magnesium yttrium selenide (MgY2Se3), (001)-oriented film, thickness: approx. 9 Å, indexing: ordered cell, substitution: Dy for outermost Y by PBEsol+U => density of states within about 0.2 eV of the Fermi level 1.462 states/eV per atom, spin polarisation near the Fermi level -73.60 %, largest spin moment on one atom 4.382 μB
Rb2TiBr6 [Fm-3m], neutral Br interstitial, 36-atom cell by r2SCAN => largest shift of a host atom 1.880 Å
WTiSiGe3 [#5], neutral missing Ge atom (next to 7 Ge, 2 Si, 2 Ti and 3 W), 36-atom host supercell by r2SCAN => mean outward shift of the defect site's first shell of neighbours -0.062 Å, largest shift of a host atom 0.239 Å
Rb4KNaSb2 [P-6m2], Sn substituting for Sb (next to 3 K and 8 Rb), 1 in 8 by r2SCAN => lattice constant a 5.984 Å, lattice constant c 11.61 Å, mean distance from the doped site to its 11 nearest neighbours 3.867 Å, change in volume per atom 1.463 %